Simulation summary

Calculations on the Sc-vacancy pair (Sc_Si–V_C) in 4H-silicon carbide (4H polytype, charge 0, spin 1/2, on the hexagonal site of C and the quasi-cubic site of Si, about Cs symmetry, nucleus: C with 4 Si at 1.88 to 1.92 Å and 1 Sc at 2.91 Å, 1.88 Å from the atom with the most spin) with r2SCAN on HSE06 geometries yield a local spin population from Voronoi analysis of 0.067 electrons.